Calculated properties

Compound; Space group; Functional; Atomic volume [Å^3/atom]
magnesium hexafluorotitanate (MgTiF₆); C2/m; WC; 13.8
Zr₂AgAl; Cmmm; HSE03; 19.4